Computed values

An N atom (in C6H14NSi; bonded to 2 C and Si; accepting an H bond from O) of the adsorbed product of the step O-H* + SiMe3(NC4H8) → O-SiMe2(NC4H8)* + CH4 on α-cristobalite SiO2(101) with 4.9 single silanols per nm² (coverage 0.61 per nm²) was studied in HSE06 ΔSCF on r2SCAN+rVV10 geometries (remark: not checked against measurements; the product may have lower forms), where its core-level N 1s binding-energy shift (relative to N bonded to 2 C and Si in gaseous SiMe3(NC4H8)) equals 0.97 eV.